Simulation summary

Task: estimate the result of a mean-field microkinetic model on RPBE//rev-vdW-DF2 (worse than guessing on published processes) for thermal ABC-type ALD of Mo5Si3 (A = MoO2Br2, B = Si2Cl6, C = H2) on Si-terminated Mo5Si3(110) (doses: 10 Pa for 2 s then 100 Pa for 10 s then 100 Pa for 10 s, with 5 s purges) (remark: this model missed its lab check; saturation is unsure, as dense layers rebuild the surface; no growth of Mo5Si3, with solid SiO2 favoured; that may be false, as this functional puts deposition too far uphill).
Answer: net Mo GPC at 100 °C 0.00 atoms/nm², net Si GPC at 100 °C 0.00 atoms/nm², net Mo GPC at 200 °C 0.00 atoms/nm², net Si GPC at 200 °C 0.00 atoms/nm², net Mo GPC at 300 °C 0.00 atoms/nm² and net Si GPC at 300 °C 0.00 atoms/nm²

Task: estimate the RPBE result for diffusion of the pair of substitutional Pd and a vacancy on Ni sites along the Σ5 (310)[001] symmetric tilt grain boundary in CsCl-type NiAl (remark: not checked against measurements).
Answer: E_segr vs the same defect in bulk NiAl (<0 = bound) -0.69 eV

Q: What does CCSD(T) with measured sublimation enthalpies give for the reaction Ni(acac)2(g) + 6 (CH3)2NNH2(g) → Ni(s) + 3 C2H2(g) + 12 HCN(g) + 4 CO(g) + 22 H2(g) (acac: acetylacetonate)?
A: The enthalpy of reaction at 298 K is 21.45 eV.

Q: What does r²SCAN+rVV10 give for HfO2 (polar orthorhombic Pca2₁) doped with Tb on 18.8% of the cation sublattice and charge-balanced by vacancies on 4.69% of O sites (fully relaxed (zero stress), one Hf26Tb6O61 SQS realization, single ferroelectric domain, Voigt axes 1 ∥ long lattice vector and 3 ∥ P counted from fluorite) (remark: not checked against measurements; the polar phase is strongly distorted)?
A: The stiffness coefficient C11 is 370 GPa, the stiffness coefficient C22 is 400 GPa, the stiffness coefficient C33 is 386 GPa, the stiffness coefficient C23 is 134 GPa, the stiffness coefficient C13 is 120 GPa and the stiffness coefficient C12 is 141 GPa.

Q: What does LAK on r²SCAN geometries give for an In atom (bonded to 5 O; 2.61 Å from the defect) at an O vacancy holding two H (charge 0; as two H on metals; the missing O was bonded to 2 Ga; nearest metals Ga at 1.7 Å, Ga at 1.9 Å, Ga at 2.6 Å, In at 3.4 Å and In at 3.5 Å) in amorphous In-Ga-O with In:Ga = 1:2 (remark: such values missed their lab check, which had only other elements; a learned potential made the glass; includes a lasting rearrangement of the glass)?
A: The ¹¹⁵In nuclear quadrupole coupling constant (C_Q) is 194 MHz.

Task: estimate the harmonic transition-state theory on r²SCAN+rVV10//rev-vdW-DF2 result for the reaction Si2Cl6* → 2 SiCl3* on Si-terminated PtSi(011) (axes b < a < c) precovered with 3.8 CH3 per nm² (slab cell with a surface area of 1.58 nm²) (remark: the same calculation in rev-vdW-DF2 missed its lab check on clean surfaces' barriers; the path may rise further; only an estimate, as no saddle converged; may be too fast, as any rise to the separated fragments isn't counted; further bonds break past the saddle).
Answer: lg(k_fwd/s⁻¹) at 200 °C 6.6, lg(k_fwd/s⁻¹) at 300 °C 7.5, lg(k_fwd/s⁻¹) at 400 °C 8.1 and log10 of the reactive sticking probability at 300 °C, assuming no blocking by the layer -4.2

Task: estimate the harmonic transition-state theory on r²SCAN+rVV10//rev-vdW-DF2 result for the dissociation of adsorbed HCOOH into adsorbed COOH and H on CH2CHCH2-precovered Ir(211) (1.8 CH2CHCH2 per nm²) (slab cell with a surface area of 1.09 nm²) (remark: the same calculation in rev-vdW-DF2 missed its lab check on clean surfaces' barriers; any barrier to entering the layer is left out).
Answer: log10 of the reactive sticking probability at 300 °C, assuming no blocking by the layer 0.0

Task: estimate the HSE06 ΔSCF result for a Si atom (bonded to 2 O at 1.61 to 1.89 Å, 1 S at 2.06 Å and 1 Si at 2.35 Å; bonded to the added S; at the Si0.75Ge0.25/SiO2 interface at the channel's upper face) at a Si dangling bond (backed by one Ge, one O and one Si) with added S (charge +1; at the Si0.75Ge0.25/SiO2 interface at the channel's upper face) in a stack of HfO2/SiO2 on Si0.75Ge0.25(001) strained to Si (remark: atoms' shifts narrowly missed their lab check; one small model of the interface; the alloy is an ordered stand-in; the defect has rebonded away from its first site; the frozen core made Si's shifts 12% too large in test molecules).
Answer: ΔE_B(Si 2p) relative to the same atom in the defect-free system 1.98 eV

Task: estimate the B3LYP-D4/C-PCM result for aqueous-phase Si–Sb bond cleavage of SiH2(OH)–SbH2 by the NH2O⁻ anion (cluster model of Si doped with Sb) (3 additional explicit water molecules, 1 M etchant, associative mechanism) (remark: this method missed its lab check).
Answer: G(top) − G(bottom) at 25 °C for the two points that set the ωB97M-V barrier 49.8 kJ mol⁻¹

Q: What does transition-state theory on rev-vdW-DF2//r²SCAN+rVV10 give for the etch step (*N)(*O)2Si(NH2) + HCl(g) → (*N)(*O)2SiCl + NH3(g) (HCl replacing NH2) on amorphous Si2N2O with 1.7 NH2, 3.4 OH and 3.4 NH per nm² (at the Si that starts bonded to O at 1.63, O at 1.64, N at 1.71 and N at 1.72 Å, whose 1.71 Å bond breaks, 1.18 nm² cell) (remark: r2SCAN+rVV10 missed its lab check on barriers; a higher saddle may lie on the way; a proton is already shared or passed in the adsorbed state; its edge-sharing tetrahedra may be unusually reactive; one patch of a glass that a learned potential made; one site of one small amorphous model; the saddle covers only a later part of the step; the surface is metastable, as it has a lower form)?
A: The log10 of the rate constant in s⁻¹ for reaction from the adsorbed state at 25 °C is 2.6, the log10 of the rate constant in s⁻¹ for reaction from the adsorbed state at 250 °C is 7.0 and the log10 of the rate constant in s⁻¹ for reaction from the adsorbed state at 600 °C is 9.4.

Task: estimate the r²SCAN+rVV10 on rev-vdW-DF2 geometries result for an ordered monolayer of the sulfonic acid C18H38O3S (R-SO3H → RSO3* + H*, R = octadecyl, H* on a surface anion) on clean β-Ga2O3(010) (surface density 4.37 molecules per nm², 3 in each cell) (remark: not checked against measurements; the uncoated surface has a lower, rebuilt form).
Answer: monolayer formation energy per molecule from the uncoated substrate and the vapor (negative values favorable) -4.47 eV

Q: What does HSE06 hybrid DFT give for Sr incorporated on the Ti sublattice in tetragonal BTO (remark: the perfect host is probably unstable at 0 K; the host's gap is unsure)?
A: The (2−/0) transition level above the valence band is 0.73 eV and the (2−/0) transition level below the conduction band is 2.61 eV.

Q: What does PBE0-D3(BJ)//ωB97X-D3(BJ) give for the reactant complex of the gas-phase ligand exchange SiH(CH3)2(N(CH3)2) + BH3 → SiH2(CH3)(N(CH3)2) + BH2CH3 (singlet) (remark: not checked against measurements)?
A: The ΔH_298 with respect to the isolated reactants is -147.3 kJ mol⁻¹.

Task: estimate the TASK on r²SCAN geometries result for Ga_Zn-doped cubic ZnS (F-43m) at 6.25% Zn-site occupancy (1.6×10^21 cm^-3) (periodic charge-neutral doping, pristine r2SCAN lattice constants, SOC not included) (remark: not checked against measurements).
Answer: calculated centre of gravity of the majority-spin impurity band in the band gap above the top of the valence band 2.85 eV, calculated in-gap impurity band minimum above the VBM (majority spin) 2.67 eV, calculated E_top − E_VBM of the majority-spin in-gap impurity band 2.89 eV, filling fraction of the dopant-induced majority-spin band in the gap 100 %, Ga-projected weight of the in-gap impurity band (majority spin) 41 % and combined contribution of the sites adjacent to the Ga dopant to the spin-majority defect band in the gap 47 %

Q: What does DD-RSH-CAM give for a W interstitial defect in ζ-niobium(V) oxide (remark: a lower state may be missing; a further charge may be stable; this method missed its lab check)?
A: The lowest stable charge state is 0.00 e.

Task: estimate the HISS + transition-state theory with a kT/h prefactor result for an unsaturated bond on a Si atom bonded to three N atoms, close to the interface of Si3N4 on the polar faces of Al0.25Ga0.75N (1.0 Å into the amorphous Si3N4 from interface 2, the N face, (000-1), of Al0.25Ga0.75N against Si3N4, total charge 0, reaction: Si-H + HF → Si-F + H2) (remark: one path at one site in one model; not checked against measurements).
Answer: log10 k_f (k_f in s⁻¹, ZPE-corrected) at 125 °C -12.0, log10 k_f (k_f in s⁻¹, ZPE-corrected) at 400 °C -1.6, log10 k_r (s⁻¹, ZPE-corrected, T = 125 °C) -11.5 and log10 k_r (s⁻¹, ZPE-corrected, T = 400 °C) -1.3

Q: What does RPBE//r²SCAN+rVV10 give for the reaction O-H* + GaMe3 → O-GaMe2* + CH4 (first ligand exchange) on hydroxylated anatase TiO2(001), with 4.7 terminal OH per nm² (1.28 nm² cell) (remark: r2SCAN+rVV10 missed its lab check on barriers)?
A: The surface reaction barrier from the adsorbed reactant, E_act is 0.54 eV, the saddle-point energy relative to the separated reactants is 0.55 eV and the reverse activation barrier measured from the adsorbed final state is 1.49 eV.

Task: estimate the r²SCAN with semicore states result for an In atom (bonded to 6 O at 2.15 to 2.22 Å) in amorphous In-Zn-O with In:Zn = 2:1 (quenched, defect-free, sample ID 4) (remark: such values missed their lab check, which had only other elements; a learned potential made the glass).
Answer: ¹¹⁵In nuclear quadrupole coupling constant (C_Q) -120 MHz

Q: What does LAK on r²SCAN geometries give for a Ga atom (bonded to 4 O; 2.94 Å from the defect) at an O vacancy holding one H (charge -1; as H on metal; the missing O was bonded to 1 Ga and 2 Zn; nearest metals Zn at 1.5 Å, Zn at 2.1 Å, Ga at 2.7 Å, Ga at 2.9 Å and Ga at 3.4 Å) in amorphous Ga-Zn-O with Ga:Zn = 1:1 (remark: such values missed their lab check; a learned potential made the glass; metals trap two of the electrons)?
A: The C_Q(⁷¹Ga) is -10.7 MHz.

Task: estimate the RPBE//rev-vdW-DF2 result for SiH3CH3* → CH3* + SiH3* on MnP-type RhSi(011) (axes b < a < c), Si termination, 12.6 Si per nm² precoverage (slab cell with a surface area of 1.58 nm²) (remark: not checked against measurements; the search may have missed a lower arrangement of the layer).
Answer: reaction energy with each species adsorbed separately -0.75 eV

Q: What does r²SCAN+rVV10 give for the ligand transfer F* + AlCl(CH3)2 → Cl* + AlF(CH3)2, which hands Cl to a top Zr atom (originally bonded to 5 F and 3 O; already with 2 Cl in place of as many F) on surface-fluorinated monoclinic ZrO2(-111) (F coverage: 18.0 atoms/nm²) (1.33 nm² slab cell) (remark: the ligand ends on another atom; the starting surface has a lower form; the surface is metastable, as it has a lower form)?
A: The zero-point energy correction to the reaction energy, from separated reactants to separated products is -0.01 eV.

Q: What does r²SCAN+rVV10//rev-vdW-DF2 give for AlH3(N(CH3)3) adsorbed on Al-terminated RuAl(100) precovered with 2.5 Me-amd per nm² (1.61 nm² cell, Me-amd: N,N'-dimethylacetamidinate) (remark: the same calculation in rev-vdW-DF2 missed its lab check on clean surfaces; the clean surface's cell may differ in width)?
A: The adsorption energy difference from the bare surface (positive if weaker) is 0.55 eV.

Q: What does r2SCAN meta-GGA give for cleavage through a sheet of interstitial H in the (10-10) plane of hexagonal Si3N4 (silicon nitride) in P63/m (β-Si3N4 structure, H areal density 9.06 nm⁻² (2 per primitive 2D cell), charge-neutral cell, cleaved at an interlayer spacing of 1.24 Å, both surfaces Si-terminated) (remark: not checked against measurements; the guest affects this cut only indirectly)?
A: The change in the work of rigid separation from the pure host value, per hydrogen atom is 0.01 eV, the maximum traction under rigid separation is 56.5 GPa and the relative change in cohesive strength (peak traction) vs. the pure crystal is 0.0 %.

Q: What does TASK give for substitutional nitrogen (N_O) near the interface in an amorphous Al2O3-on-InGa3Zn2O8 stack, both layers amorphous (2.5 Å from interface 1 in a-InGa3Zn2O8, coordinated by 2 Ga and 2 Zn) (remark: one site in one model; includes a wider rearrangement of the stack; the same calculation in HSE06 missed its lab check)?
A: The effective correlation energy U_eff at charge state 0 is 0.10 eV.